First-principles data

[r2SCAN+rVV10] fluorinated (111) facet of bixbyite In2O3 carrying 3.4 F per square nanometre, ligand transfer F* + SnCl4 → Cl* + SnFCl3, which hands Cl to a top In atom (originally bonded to 3 O and 3 F), 1.78 nm² slab cell (remark: this method missed its lab check on barriers; a higher saddle may lie on the way; the barrier may be largely the molecule's release from another site; the reagent may bind far more strongly at the surface's O): reaction barrier with respect to the adsorbed reactant = 1.35 eV, overall barrier including desorption (largest rise from any state to a later one) = 2.00 eV
[binary-encounter-Bethe (BEB) theory on G0W0 levels//ωB97X-D3(BJ)] gaseous Ti(NEt2), name: (diethylamido)titanium (remark: not checked against measurements; a ground state's spin is unsure): maximum total electron-impact ionization cross section = 20.4 Å², peak position of the electron-impact ionization cross section = 68 eV
[DFT (r2SCAN)] a-InGaZnO (In:Ga:Zn = 3:2:1), O atom (bonded to 2 In, 1 Ga and 1 Zn at 1.91 to 2.24 Å), sample 4, generated by quenching, no defect introduced (remark: such values missed their lab check; a learned potential made the glass): ¹⁷O quadrupolar coupling constant C_Q = 3.27 MHz, quadrupole asymmetry parameter η = 0.14
[r2SCAN on r2SCAN+rVV10 geometries] bare Cu(111), surface Cu atom (bonded to 9 Cu, and to C of the adsorbate; level with the adsorbate-free surface's top heavy atom) beside the adsorbed product of the step C5H5* → C5H4* + H* (earlier: Cp is adsorbed alone), coverage 1.14 per nm² (remark: the product may have lower forms): initial-state Bader charge of Cu (no core hole) = 0.14 e, Bader atomic charge q(Cu) in the core-hole final state, hole charge counted = 0.63 e
[PBE0-D3(BJ) on r2SCAN+rVV10 geometries] amorphous TiO2 network, reaction Ti-O + CH3OH → Ti-OCH3 + H-O of one molecule with one Ti-O bond, for one 1.93 Å Ti–O bond selected for low product energy, attacked Ti coordinated by 5 O, leaving O by 2 Ti, Ti–O–Ti angle 155° (remark: not checked against measurements; a learned potential made the glass; other bonds change too; the search is unsure in glasses with a metal; includes a lasting rearrangement of the glass): ΔE(free molecule + empty glass → pre-reaction complex) = -0.22 eV
[DFT (r2SCAN)] amorphous InGaZnO4 of low density (5.53 g/cm³), In atom (neighbours O at 2.12, 2.16, 2.24 and 2.42 Å; nearest metal Zn at 3.14 Å; 2.63 Å from the defect) with the most spin in its sphere at an O vacancy holding one H (charge 0; as H on metal; the missing O was bonded to 1 In, 1 Ga and 1 Zn; nearest metals Ga at 1.7 Å, Zn at 2.2 Å, In at 2.6 Å, Zn at 3.1 Å and Zn at 3.5 Å) (remark: a learned potential made the glass; this form is never the stable one in HSE06): integrated s spin density within the atom's PAW sphere = 0.199 electrons, p-orbital spin population in the atom's PAW sphere = 0.091 electrons, local d spin magnetization in the PAW sphere = -0.006 electrons
[HSE06 on r2SCAN geometries] amorphous GaZnO_x (Ga/Zn = 5/1), Zn atom (bonded to 5 O; 3.79 Å from the defect) at an O vacancy holding one H (charge -1; as H on metal; the missing O was bonded to 3 Ga; nearest metals Ga at 1.6 Å, Ga at 1.7 Å, Ga at 2.1 Å, Ga at 3.2 Å and Ga at 3.6 Å) (remark: such values missed their lab check; a learned potential made the glass; metals trap two of the electrons): ⁶⁷Zn quadrupolar coupling constant C_Q = -10.2 MHz
[r2SCAN+rVV10] Si0.5Ge0.5(100)-(2×1), with one H on each dimer atom, etch step (*GeH)(*Si)2Si(OH) + H2O(g) → (*GeH)(*Si)Si(OH)2 + *SiH (H2O breaking the Si-Si back bond), at the Si that starts bonded to O at 1.66, Si at 2.35, Si at 2.36 and Ge at 2.47 Å, whose 2.36 Å bond breaks, 1.22 nm² cell (remark: one random arrangement of the alloy): zero-point vibrational energy (ZPVE) correction to the barrier height from the adsorbed state = -0.05 eV, ΔZPE (separated reactants → TS) = 0.03 eV, ZPE(adsorbed reactant state) − ZPE(separated reactants) = 0.08 eV, ΔZPE_rxn (separated reactants → product) = 0.02 eV
[PBEsol on r2SCAN geometries] iridium monosilicide (IrSi) in Pnma, #62, Cu diffusion by exchange with a vacancy, replacing iridium, paired with an iridium vacancy, b the shortest and c the longest axis (remark: not checked against measurements; an upper bound; activation energies built on it missed their lab check): migration energy along [010] = 3.16 eV, upper bound on the 3D migration barrier = 3.22 eV, energy of the highest solute–vacancy exchange transition state above the lowest-energy solute–vacancy pair = 2.47 eV
[RPBE//rev-vdW-DF2] bond-breaking step CF3CHO* → CF3CO* + H* on nitrogen-precovered iridium (111), 3.9 N nm⁻², slab cell with a surface area of 1.03 nm² (remark: the reactant is unbound in this method, so this means little): activation energy (E_a) relative to the adsorbed reactant state = 0.16 eV
[r2SCAN+rVV10] amorphous Si2N2O with 1.7 NH2, 3.4 OH and 3.4 NH per nm², etch step (*NH)2(*O)Si(OH) + H2O(g) + H2O(g) → (*NH)2Si(OH)2 + *OH + H2O(g) (H2O breaking the Si-O back bond, with a second H2O as the proton's relay), at the Si that starts bonded to O at 1.62, O at 1.66, N at 1.70 and N at 1.73 Å, whose 1.66 Å bond breaks, 1.18 nm² cell (remark: one patch of a glass that a learned potential made; one site of one small amorphous model; the surface is metastable, as it has a lower form): Si-O distance at the transition state (a bond that the reaction forms) = 1.72 Å, O-H distance at the TS (shorter of the two bonds formed) = 1.11 Å, O-H distance at the TS (longer of the two bonds formed) = 1.75 Å, O-H bond length at the saddle point, shorter of two broken bonds = 1.02 Å, O-H distance at the TS (longer of the two bonds cleaved) = 1.32 Å, silicon–oxygen separation in the transition state for the bond that breaks = 2.17 Å
[TASK on r2SCAN+rVV10 geometries] P-3m1 HfS2 doped with 1.7×10^21 cm^-3 V on Hf sites (11.1% substitution), bulk layered material, ordered neutral dopants, lattice constants fixed at pristine r2SCAN+rVV10 values, SOC neglected (remark: not checked against measurements): doping-induced valence band edge shift (aligned at the host cores) = 0.045 eV, VBM spectral weight = 96 %, V contribution to the valence band maximum = 1.8 %, energy of the minority-spin valence band edge relative to the majority-spin edge = -0.041 eV, CBM shift upon doping, with host-core alignment = 0.004 eV, unfolded weight at the conduction band edge E_c = 59 %
[transition-state theory on HSE06-D3(BJ)//r2SCAN+rVV10 with a CCSD(T) cluster correction] β-Si3N4(0001) with 6.0 Si-H and 6.0 NH per nm², etch step (*N)2(*NH)SiH + HF(g) + NH3(g) → (*N)2SiHF···*NH2 + NH3(g) (HF adding across the Si-N back bond (to *NH), with NH3 as the proton's relay), A_cell = 1.50 nm² (remark: r2SCAN+rVV10 missed its lab check on barriers): log10(k/s⁻¹) for barrier crossing from the adsorbed state at 25 °C = -9.0, log10(k/s⁻¹) for barrier crossing from the adsorbed state at 250 °C = -0.4, log10(k/s⁻¹) for barrier crossing from the adsorbed state at 600 °C = 4.2
[DFT (PBEsol)] aluminum arsenide (AlAs) in F-43m, #216, (001)[100] shear loading, all other σ_ij = 0 (remark: the same calculation in r2SCAN missed its lab check): τ_ideal (true shear stress, first peak) = 10.9 GPa
[DFT (r2SCAN)] amorphous GaZnO_x (Ga/Zn = 1/2), Ga atom (bonded to 4 O; 2.55 Å from the defect) at interstitial H (charge -1; as H on metal; nearest metals Ga at 1.5 Å, Ga at 2.6 Å, Zn at 2.9 Å, Zn at 3.0 Å and Ga at 3.1 Å) (remark: such values missed their lab check; a learned potential made the glass; usually not the lowest form at this charge; includes a lasting rearrangement of the glass): ⁷¹Ga quadrupolar coupling constant C_Q = 8.0 MHz, quadrupole asymmetry parameter η = 0.86
[LAK on r2SCAN geometries] a-InGaZnO (In:Ga:Zn = 1:1:2), O atom (bonded to 1 Ga and 3 Zn; 3.59 Å from the defect) at interstitial H (charge -1; as a hydroxyl; nearest metals Ga at 2.3 Å, Ga at 2.4 Å, In at 2.8 Å, In at 2.8 Å and Zn at 2.9 Å) (remark: such values missed their lab check; a learned potential made the glass; it may ionize in a larger cell; metals trap two of the electrons, and in HSE06 such forms are almost never as stable as charge +1; includes a lasting rearrangement of the glass): ¹⁷O quadrupolar coupling constant C_Q = 1.94 MHz
[hybrid DFT (HSE06)] O_i point defect near the interface of a-Al2O3 on a-InGaZnO4, 6.0 Å into the amorphous InGaZnO4 from interface 2, bonded to 2 O at charge +2, bonded to 1 Ga + 3 In + 1 Zn at charge -2, Fermi level at the VBM of amorphous InGaZnO4, against O2 molecules (remark: one site in one model; not checked against measurements): E_form(q = -1) = 3.39 eV
[r2SCAN on r2SCAN+rVV10 geometries] bare cubic TaN(100), distorted, O atom (bonded to 2 O) of intact adsorbed O3, coverage 0.65 per nm² (remark: the thin slab distorts; the surface is metastable, as it has a lower form; at best metastable, as a reacted form is lower): initial-state Bader charge of O (no core hole) = -0.05 e, Bader atomic charge q(O) in the core-hole final state, hole charge counted = -0.07 e, Bader electron gain ΔN of the adsorbate in response to core ionization (overestimates the transferred charge) = 0.92
[DFT (r2SCAN)] Al3Y in P63/mmc, interstitial Cl next to a vacancy of Y (remark: not checked against measurements): E_f − E_f,min for Cl sites, Al-rich limit bounded by zero native defect formation energy = 0.00 eV, E_f − E_f,min for Cl sites, Y-rich limit bounded by zero native defect formation energy = 4.37 eV, formation energy above that of the most favorable Cl site, for chemical potentials at the middle of their allowed range = 2.01 eV
[DFT (r2SCAN)] ZrO2 in the polar orthorhombic Pca2_1 structure with Y replacing 12.5% and Si replacing 6.25% of the cations, charge-balanced by vacancies on 3.12% of the O sites, fully relaxed, single Zr26Y4Si2O62 SQS: direction-averaged clamped-strain static permittivity = 29.5, ε_a at fixed strain (static, long axis) = 22.8, clamped static relative permittivity along b = 27.5, ε_cc(0) at fixed strain, c being the polar axis = 38.3
[B2GP-PLYP-D3(BJ)//ωB97X-D3(BJ)] gas-phase dissociation Si(OMe)3(dmp) → Si(OMe)2(dmp) + OCH3, dmp: 3-dimethylaminopropyl (remark: not checked against measurements): 0 K bond dissociation energy = 5.10 eV
[r2SCAN+rVV10//rev-vdW-DF2] CH2 adsorbed on Ru(0001) precovered with 1.3 dmbd per nm², 1.59 nm² cell, dmbd: 2,3-dimethylbutadiene (remark: the same calculation in rev-vdW-DF2 missed its lab check on clean surfaces): E_f (vs. CH4(g), H2(g)) = 0.45 eV
[harmonic transition-state theory on rev-vdW-DF2] the reaction RuCl2(CO)3* → RuCl2(CO)2* + CO* on Al-terminated RuAl(100) precovered with 13.0 H per nm², 1.07 nm² cell (remark: this method missed its lab check on clean surfaces' barriers; the layer rearranges into a higher form than its reference, and a lower one may exist; it may split as it lands; the barrier may be too high, as the path starts above the reactants' lowest state; may be too fast, as any rise to the separated fragments isn't counted): log10 of the forward rate constant in s⁻¹ at 200 °C = 6.2, log10 of the forward rate constant in s⁻¹ at 300 °C = 7.5, log10 of the forward rate constant in s⁻¹ at 400 °C = 8.4
[DD-r2SCAN] α-alumina, Ta at an interstitial site (Ta_i), spin magnetic moments of 2 and 1 μB in charge states +1 and 0, respectively (remark: such values missed their lab check): luminescence band width at 0 K for capture of a hole by the defect with charge 0 = 0.61 eV